[PBEsol] Ga4Al4P5As3 (Pmm2): Vickers hardness (empirical estimate) = 6.953 GPa, longitudinal speed of sound in a polycrystal = 6.143 km/s, transverse speed of sound in a polycrystal = 3.503 km/s, elastic Debye temperature = 418.8 K
[GFN1-xTB (tight binding)] diamond cubic Sn: Vickers hardness (empirical estimate) = 2.697 GPa, longitudinal speed of sound in a polycrystal = 3.798 km/s, transverse speed of sound in a polycrystal = 1.766 km/s, elastic Debye temperature = 182.0 K [experiment: Debye temperature = 210 K (gray); Sn (I41/amd): Knoop hardness = 6.8 kgf/mm², or 0.0667 GPa (10 g load, mechanically polished), transverse speed of sound = 1.67 km/s (293 K, isotropic solid); Sn (phase not stated): longitudinal speed of sound = 3.32 km/s (plate (bulk) velocity)]